First-principles data

When the Σ3 (11-1)/(-1-15)[1-10] asymmetric tilt grain boundary in rock-salt TiN is calculated with r²SCAN (remark: a lower structure may exist), the minimum N-N distance is 2.85 Å, the min. N-Ti interatomic distance, d_min is 1.96 Å and the minimum Ti-Ti distance is 2.85 Å.

When the Σ59 (553)[1-10] symmetric tilt grain boundary in rock-salt ZrN is calculated with r²SCAN, the minimum N-N distance is 2.60 Å, the min. N-Zr interatomic distance, d_min is 2.10 Å and the minimum Zr-Zr distance is 2.93 Å.

We ran rev-vdW-DF2 on Ta4N5 in I4/m and found that its minimum N-N distance is 2.936 Å, its closest N-Ta contact is 2.078 Å and its minimum Ta-Ta distance is 2.939 Å.

We ran rev-vdW-DF2 on β-trisilicon tetranitride (remark: has imaginary modes) and found that its minimum N-N distance is 2.789 Å, its closest N-Si contact is 1.738 Å and its minimum Si-Si distance is 2.920 Å.

When the (20-23) twin GB in TaN (WC prototype) is calculated with r²SCAN (remark: a lower structure may exist), the minimum N-N distance is 2.59 Å, the min. N-Ta interatomic distance, d_min is 1.97 Å and the minimum Ta-Ta distance is 2.82 Å.